First-principles data

When a neutral C vacancy in Al2CTe [R3m] (28-atom cell, from the pure elements) is calculated with r2SCAN meta-GGA (remark: doubtful: it includes the strain energy of another functional's geometry), the E<sub>f</sub> is 1.24 eV.
We ran SevenNet-l3i5 (machine-learned potential) on the neutral vacancy in lonsdaleite (C) [P6<sub>3</sub>/mmc] (relative to the pure elements, supercell of 72 atoms) and found that its E<sub>f</sub> is 5.35 eV. In experiments on C (graphite, P63/mmc), the vacancy formation energy is 7 eV.
We ran DFT (PBE) on a neutral Ge vacancy (site 1 of 2) in Ge5SiN8 [I-4] (28-atom cell, from the pure elements) and found that its E<sub>f</sub> is 7.58 eV.
We ran DFT (PBE) on a neutral C vacancy (next to 3 Si and 1 V) in C2 Si1 V1 [P6<sub>3</sub>mc] (relative to the pure elements, supercell of 32 atoms) (remark: doubtful: it includes the strain energy of another functional's geometry) and found that its E<sub>f</sub> is 1.85 eV.